When Mg3GaAlN4 in Cc is calculated with r2SCAN0, the calculated maximum gap around the Fermi energy is 4.407 eV and the calculated highest occupied to lowest unoccupied eigenvalue gap is 4.407 eV.

We ran PET-OMAD-S (machine-learned potential) on Cs5AuP2 in R-3m and found that its elastic stiffness c44 is 4.69 GPa, its highest Gamma-point phonon wavenumber of the calculated cell is 305.1 cm-1, its ν (Hill average) is 0.325, its polycrystalline P-wave velocity is 2.315 km s⁻¹, its transverse wave speed cT in a polycrystalline solid is 1.179 km s⁻¹ and its elastic-constant Debye temperature TD is 119.3 K.

We ran r²SCAN on a (100)-oriented surface of orthorhombic NiPdGeSi in Pmn21 (5.0 Å film) (remark: doubtful: the average over energy may be far from the value at the Fermi level itself, and can even change the other way) and found that its average DOS within approximately ±0.2 eV of the Fermi level is 0.361 states/eV per atom.

We ran HSE on Au substituting for Hf (15-fold site) in Hf5Ge3 in P63/mcm (1 in 20) and found that its average DOS within approximately ±0.4 eV of the Fermi level is 0.368 states/eV per atom.

We ran GGA-PBEsol on Si on the Ge site (Si(Ge)) in tetragonal Y4Ge2N in I4/mmm (1 in 10) and found that its average DOS within approximately ±0.4 eV of the Fermi level is 0.600 states/eV per atom.

We ran GGA-PBEsol on a (100)-oriented surface of orthorhombic Al3Pt in Pnma (10.2 Å film) and found that its average DOS within approximately ±0.2 eV of the Fermi level is 0.371 states/eV per atom.

We ran vdW-DF-cx on a neutral interstitial H atom (H(i)) in cubic PdCo3N in Pm-3m (35-atom cell, from the pure elements) (remark: doubtful: it includes the strain energy of another functional's geometry) and found that its defect formation enthalpy ΔHf is -0.16 eV.

When monoclinic ordered Hf0.25Zr0.25Ti0.5Se2 in C2/m is calculated with r2SCAN+rVV10, the ΔEf is -1.42 eV per atom.

When a (110)-oriented surface of tetragonal Ga2AuLa3 in P4/mmm (7.9 Å film) is calculated with GGA-PBEsol, the average DOS within approximately ±0.2 eV of the Fermi level is 0.944 states/eV per atom.

We ran HISS on a (100)-oriented surface of tetragonal Cu4Pd4Mn in I4/mmm (7.9 Å film) and found that its electron work function is 4.63 eV.

When a (010)-oriented surface of orthorhombic Ag6Au2Sb in Immm (17.4 Å film) is calculated with GGA-PBEsol, the calculated bandgap energy is 0.00 eV.

We ran HSE on a (10-10) thin film of CaBa5 (about 13 Å thick ({11-20} on the underlying hexagonal axes), with Sr for the outermost Ba) and found that its calculated bandgap energy is 0.00 eV.

When orthorhombic Pb2Sr2NaB3N6 in Fmmm is calculated with r²SCAN, the direction-averaged hole mass mh (harmonic mean) is 0.552 m_e, the G_Hill is 41.65 GPa, the Young's modulus (Voigt–Reuss–Hill average) is 106.6 GPa, the ν (Hill average) is 0.280, the polycrystalline P-wave velocity is 4.923 km s⁻¹ and the transverse wave speed cT in a polycrystalline solid is 2.724 km s⁻¹.

We ran DFT-LDA on a neutral Ir-site vacancy (V(Ir)) in orthorhombic AlIr2Mg2 in Immm (30-atom cell) and found that its average DOS within approximately ±0.4 eV of the Fermi level is 0.382 states/eV per atom.

When the (110) surface of Zr6C5 in C2/m (14.2 Å film) is calculated with DFT-LDA (remark: doubtful: it includes the strain energy of another functional's geometry), the surface energy is 2.77 J m⁻².

When a neutral Te-site vacancy (V(Te)) (site 2 of 5) in a sheet of BiSb3SeTe5 (20-atom cell) is calculated with GGA-PBEsol (remark: doubtful), the ionization potential (IP) is 4.49 eV.

When a (11-20)-oriented surface of rhombohedral InSbTe2 in R3m (10.7 Å film) is calculated with GGA-PBEsol, the ionization potential (IP) is 4.13 eV.

We ran SCAN+rVV10 on a (10-11)-oriented surface of rhombohedral In4Rh2Ir in R-3m (3.8 Å film) and found that its average DOS within approximately ±0.2 eV of the Fermi level is 0.614 states/eV per atom.

When a neutral Se-site vacancy (V(Se)) (site 5 of 5) in monoclinic Mo3NbS3Se5 in Cm (24-atom cell) is calculated with r2SCAN+rVV10, the average outward displacement of the defect's nearest neighbors is -0.031 Å and the largest host-atom relaxation distance is 0.061 Å.

When a (010)-oriented surface of monoclinic NbScO4 in C2/c (10.5 Å film) is calculated with r2SCAN+D3(BJ) (remark: doubtful: the cells may differ in a second way, such as a distortion that only some of them made, so their differences needn't come from the stated change), the conduction band minimum below the vacuum level is 3.14 eV.

When orthorhombic GaPd2Sr2 in Immm is calculated with LDA+SOC, the calculated bandgap energy is 0.00 eV.

When a (110)-oriented surface of tetragonal Rh4Ir in I4/m (4.2 Å film) is calculated with GGA-PBEsol, the electron work function is 4.72 eV.

We ran DFT-LDA on neutral Ge on the Sc site (Ge(Sc)) (next to 2 As, 1 Ge and 3 Te) in triclinic Sc6GeAs2Te3 in P-1 (36-atom cell, from the pure elements) (remark: doubtful: it includes the strain energy of another functional's geometry) and found that its defect formation enthalpy ΔHf is 2.71 eV.

We ran GGA-PBEsol on a (11-20)-oriented surface of trigonal LuLi2KSb2 in P-3m1 (11.5 Å film) and found that its ionization potential (IP) is 3.56 eV.

When a (010)-oriented surface of double perovskite NiMnIn2O6 (8.0 Å film) is calculated with HSE, the mean nearest-neighbour distance is 1.929 Å, the film thickness (nucleus to nucleus) is 7.244 Å and the shortest interatomic distance d_min is 1.774 Å.

We ran GGA-PBEsol on cubic Au4Co16TiSc3 in P-43m and found that its average DOS within approximately ±0.4 eV of the Fermi level is 1.235 states/eV per atom, its spin polarisation near the Fermi level is -67.76 %, its maximum local spin moment is 1.492 Bohr magnetons and its energy of mixing ΔE_mix (reference states: TiCo4Au and ScCo4Au, both in space group F-43m) is 0.924 meV atom⁻¹.

When a neutral O vacancy (next to 1 Os) in Ca2OsInO6 in P21/c (40-atom cell, from the pure elements) is calculated with GGA-PBEsol (remark: not the ground state), the defect formation enthalpy ΔHf is 4.33 eV.

We ran rVV10 on an ultrathin sheet of monoclinic Pt3TeS5 in Cm (2 layers) (remark: doubtful) and found that its conduction band minimum below the vacuum level is 4.48 eV.

When Sc3GaN4 in Cmmm is calculated with HSE, the calculated maximum gap around the Fermi energy is 1.583 eV and the calculated highest occupied to lowest unoccupied eigenvalue gap is 1.583 eV.

We ran DFT-LDA on a (100)-oriented surface of monoclinic Zn3Ni2Hf2 in C2/m (4.1 Å film) and found that its average DOS within approximately ±0.2 eV of the Fermi level is 0.927 states/eV per atom.

We ran GGA-PBEsol on orthorhombic SnAuCo2 in Pmmm (under +1% of biaxial strain in the (100) plane ({110} on the underlying tetragonal axes)) and found that its average DOS within approximately ±0.4 eV of the Fermi level is 1.058 states/eV per atom, its spin polarisation near the Fermi level is -46.53 % and its maximum local spin moment is 0.673 Bohr magnetons.

When monoclinic Ga2Au4Ag4Sb in C2/m is calculated with PBEsol+D3(BJ) (remark: doubtful: it includes the strain energy of another functional's geometry), the energy of mixing ΔE_mix (reference states: Au8Ga2Sb and Ag8Ga2Sb, both in space group C2/m) is -54.00 meV atom⁻¹.